{"compound": "interstitial O in loosely packed, low-density amorphous InGaZnO₄ (5.24 g/cm³)", "system": "charge -2, as an oxide ion, with O bonded to Ga at 1.85 Å, Zn at 1.93 Å, In at 2.20 Å", "method": "r2SCAN meta-GGA", "remark": "a learned potential made the glass", "highest harmonic wavenumber of the defect's atoms, with the host held [cm-1]": 569, "Bader charge of that O [e]": -1.29}